First-principles data

DFT (r2SCAN) run on H|Si3|NC at +1.5% strain with 16×10¹² electrons per cm² finished: Stark shift of the band gap = -45 meV, V_g = 2.09 V, capacitance equivalent thickness = 1.71 nm
VASP (PBE, rigid bands) run on H|Ge6|H at −1.5% strain with 8×10¹² holes per cm² finished: Stark shift of the band gap = -31 meV
DFT (r2SCAN) run on 2.6% compressively strained Br/Ge1Si4/H with a sheet electron concentration of 12×10¹² cm⁻² finished: Stark shift of the band gap = 163 meV, capacitance equivalent thickness = 1.52 nm
Our DFT code (LDA, rigid bands) run on H|Ge4Si2|Br at −3% strain with 20×10¹² electrons per cm² finished: Stark shift of the band gap = 137 meV, capacitance equivalent thickness = 1.76 nm
VASP (PBE, rigid bands) run on CN|Si1Ge1Si1|F at −0.3% strain with 4×10¹² holes per cm² finished: Stark shift of the band gap = 12 meV, V_g = -4.13 V, capacitance equivalent thickness = 1.93 nm
Quantum ESPRESSO (PBE, charged gate) run on CCH|Ge1Si2|NC at −1.5% strain with 11×10¹² electrons per cm² finished: Stark shift of the band gap = 95 meV
VASP (PBE, rigid bands) run on H|Si2Ge1|H at +2% strain with 12×10¹² holes per cm² finished: Stark shift of the band gap = -96 meV, capacitance equivalent thickness = 1.78 nm
DFT (r2SCAN) run on F|Ge2|F at +1.5% strain with 15×10¹² electrons per cm² finished: Stark shift of the band gap = -9 meV
Our DFT code (LDA, charged gate) run on H|Ge2Si2|CN at −3% strain with 8×10¹² electrons per cm² finished: Stark shift of the band gap = 101 meV
Our DFT code (LDA, rigid bands) run on H|Ge1Si1|H with 6×10¹² holes per cm² finished: Stark shift of the band gap = 11 meV
VASP (PBE, rigid bands) run on H|Si6|CH3 with 12×10¹² electrons per cm² finished: Stark shift of the band gap = -105 meV, V_g = 1.74 V, capacitance equivalent thickness = 1.86 nm
Our DFT code (LDA, charged gate) run on H|Si2|H at +0.7% strain with 17×10¹² electrons per cm² finished: Stark shift of the band gap = -5 meV, V_g = 2.02 V, capacitance equivalent thickness = 1.64 nm
VASP (PBE, rigid bands) run on Cl|Si5|H at −1.5% strain with 8×10¹² holes per cm² finished: Stark shift of the band gap = 0 meV
Our DFT code (LDA, charged gate) run on H|Si2|Cl at −0.5% strain with 16.5×10¹² holes per cm² finished: Stark shift of the band gap = -27 meV, V_g = -1.54 V, capacitance equivalent thickness = 1.70 nm
Our DFT code (LDA, charged gate) run on Br/Ge2Si3/H slab at electron sheet density n_s = 1.2×10¹³ cm⁻² finished: Stark shift of the band gap = 161 meV, capacitance equivalent thickness = 1.57 nm
DFT (r2SCAN) run on CN/Ge1Si1Ge4/CN under 2% tensile strain with electron doping of 2×10¹³ cm⁻² finished: Stark shift of the band gap = -161 meV
Quantum ESPRESSO (PBE, charged gate) run on Br|Si3|H at −2% strain with 25×10¹² electrons per cm² finished: Stark shift of the band gap = 30 meV, V_g = 1.92 V, capacitance equivalent thickness = 1.37 nm
VASP (PBE, rigid bands) run on Br|Si2|Cl with 12×10¹² electrons per cm² finished: Stark shift of the band gap = 3 meV, capacitance equivalent thickness = 1.43 nm
Our DFT code (LDA, charged gate) run on H|Si6|H at +1.5% strain with 8×10¹² holes per cm² finished: Stark shift of the band gap = -77 meV
DFT (r2SCAN) run on H|Si4|H at +1.5% strain with 16×10¹² electrons per cm² finished: Stark shift of the band gap = -33 meV, V_g = 2.03 V, capacitance equivalent thickness = 1.74 nm
VASP (PBE, rigid bands) run on H/Ge3/Cl with 1% tensile strain and hole doping of 1.65×10¹³ cm⁻² finished: Stark shift of the band gap = -65 meV
Our DFT code (LDA, rigid bands) run on Br|Ge4|Cl at −0.7% strain with 8.5×10¹² electrons per cm² finished: Stark shift of the band gap = -22 meV, V_g = -0.0227 V, capacitance equivalent thickness = 1.86 nm
VASP (PBE, rigid bands) run on Br|Si3|H with 20×10¹² holes per cm² finished: Stark shift of the band gap = 34 meV, capacitance equivalent thickness = 1.47 nm